chlorine-modified monoclinic HfO$_2$(-111) (formerly bare, O substituted by 2 Cl, 0.8 per nm²), recoil ejection of HfCl2 from the surface, whole HfCl$_2$ group kicked away from the surface along its normal, ligands shared with neighbours included, 5 Hf-O and 3 Cl-Hf surface bonds, Hf 1.77 Å below the topmost atom, 1.31 nm² slab cell at 0 K; r2SCAN+rVV10 on r2SCAN geometries (remark: not checked against measurements); single-point removal energy of neutral HfCl$_2$ with no geometry optimization 20.25 eV